Sc2MgZn in P4/mmm was studied in HSEsol, where its calculated bandgap energy equals 0.00 eV.
SnGe₆Si in #156 was studied in HSEsol, where its cell volume per atom equals 23.3 Å³ per atom.
Tl₂MgSe₄ in #166 was studied in rVV10, where its cell volume per atom equals 29.5 Å³ per atom.
Within r²SCAN+D3(BJ), GaKGeSe₂S₂ in #5 is found to have an E_form of -0.84 eV/atom.
SnCa₂Ba₃S₆ in #5 was studied in r²SCAN+rVV10+SOC, where its conduction-band effective mass equals 0.48 m_e.
Hf3ZrZn2In2 in I4mm was studied in PBEsol, where its longitudinal wave speed cL in a polycrystal equals 4.108 km s⁻¹, its polycrystalline shear wave velocity equals 2.199 km s⁻¹ and its Debye temperature from elastic constants equals 273.3 K.
MnFeZn4 in P4/mmm was studied in PBEsol, where its wavenumber of the lowest-lying optical phonon at the Brillouin zone centre (negative if imaginary) equals 73.78 cm-1.
Within PBEsol, B₄AsP₃ in #186 is found to have a cell volume per atom of 12.0 Å³ per atom.
CdPb₃Se₂Te₂ in #166 was studied in GFN1-xTB (tight binding) (remark: without LO-TO splitting), where its highest optical phonon frequency at Γ equals 171 cm-1.
Within GAM, Ga2Te2S in Cc (remark: doubtful: it includes the strain energy of another functional's geometry) is found to have an E_form of -0.40 eV/atom.
ZrMgN₂ in #166 (biaxially strained by -1% in the (0001) plane) was studied in HSE06, where its calculated bandgap energy equals 1.95 eV.
V₂S₃Te in #156 (constrained to the Ge₂S₃Te lattice) was studied in rSCAN, where its near-Fermi-level density of states (DOS, window half-width ≈ 0.2 eV) equals 0.563 states/eV per atom, its spin polarization near the Fermi level equals 85.42 % and its largest local spin magnetic moment μ_spin equals 1.462 μ_B.
Within PBEsol, RuNb₃ in #225 (external pressure of 5 GPa) is found to have a near-Fermi-level density of states (DOS, window half-width ≈ 0.2 eV) of 0.531 states/eV per atom and an average Fermi velocity of 5.652 10⁵ m/s.
WNbS₄ in #10 was studied in HSE06+D3(BJ) (remark: doubtful: the cell and its end members may not have kept one structure), where its ΔE_mix vs. R3̄m NbS₂ and R3̄m WS₂ equals 6.670 meV atom⁻¹.
BeRbBr₂Cl in #36 was studied in PBEsol, where its cell volume per atom equals 30.3 Å³ per atom.
VP₂ in #191 was studied in SevenNet-l3i5 (machine-learned potential), where its cell volume per atom equals 12.3 Å³ per atom.